Computed values

According to LDA, ZrAuAl$_{2}$(100) [No. 63] (10.2 Å slab) has a DOS within ~0.2 eV of E$_{F}$ of 0.676 states/eV per atom. At the HSE06 level, Bi substituting for S in stannite Cu2HgGeS4 [I-42m] (1 in 16) shows a calculated HOMO-LUMO energy gap ΔE$_{HL}$ of 0.000 eV. According to HSE06+D3(BJ), 1T-ZrTe$_{2}$ [No. 164] has a DOS within ~0.4 eV of E$_{F}$ of 0.171 states/eV per atom. At the HSE06 level, the (11-20) surface of TaMoN2 [P-6m2] (7.2 Å film) shows a calculated E$_{g}$ of 0.0 eV.